Computed values

With DD-RSH-CAM, we obtain for interstitial W in C-type O3Y2 a nearest-neighbor W-O distance (charge state 0) of 2.28 angstrom.
With HSE06, we obtain for interstitial W in ceria (CeO2) (Fm-3m) (remark: this charge state isn't settled) a nearest-neighbor W-O distance (charge state +6) of 1.82 angstrom, a nearest-neighbor W-O distance (charge state +4) of 2.12 angstrom, a nearest-neighbor W-O distance (charge state +3) of 2.16 angstrom and a nearest-neighbor W-O distance (charge state +2) of 2.19 angstrom.